Simulation summary

1. β-zinc molybdate, Sb substituting for Mo, site fraction 1/4: r²SCAN lattice parameter along the a axis 4.666 Å, unit-cell parameter b 5.711 Å, length of lattice vector c 4.929 Å, mean distance between the dopant and its 4 nearest neighbours 1.956 Å, relative change in volume per atom 0.444 %
2. In$_{3}$Ga$_{4}$AlSb$_{8}$ (space group Pm), Sn substituting for In (site 1 of 3), site fraction 1/6: r²SCAN lattice parameter along the a axis 7.769 Å, unit-cell parameter b 4.463 Å, length of lattice vector c 14.78 Å, mean distance between the dopant and its 4 nearest neighbours 2.849 Å, relative change in volume per atom 0.977 %
3. Hf3Ti3VN7 (space group R3m), Mo substituting for Hf (site 1 of 3), 16.7% Mo: r²SCAN lattice parameter along the a axis 3.071 Å, length of lattice vector c 52.37 Å, mean distance between the dopant and its 6 nearest neighbours 2.187 Å, relative change in volume per atom -1.126 %
4. InAl$_{2}$AsSb$_{2}$ (space group Imm2), Ga substituting for Al, site fraction 1/18: r²SCAN lattice parameter along the a axis 4.351 Å, unit-cell parameter b 12.97 Å, length of lattice vector c 6.147 Å, mean distance between the dopant and its 4 nearest neighbours 2.611 Å, relative change in volume per atom -0.048 %
5. cinnabar-type mercuric selenide: r2SCAN+D3(BJ) lattice parameter along the a axis 4.316 Å, length of lattice vector c 9.808 Å
6. ZrSn2S4Se2 (space group C2/m), As substituting for Se, 1 in 12: r2SCAN+D3(BJ) lattice parameter along the a axis 13.48 Å, unit-cell parameter b 3.710 Å, length of lattice vector c 8.915 Å, relative change in volume per atom -0.386 %
7. GaAlN$_{2}$ (space group P3m1), Si substituting for N (site 7 of 8), 12.5% Si-doped: r²SCAN lattice parameter along the a axis 3.157 Å, length of lattice vector c 21.81 Å, mean distance between the dopant and its 4 nearest neighbours 2.422 Å, relative change in volume per atom 7.823 %
8. Sc$_{2}$Te$_{3}$ (scandium(III) telluride) (space group C2/m): r²SCAN lattice parameter along the a axis 7.173 Å, unit-cell parameter b 12.42 Å, length of lattice vector c 7.213 Å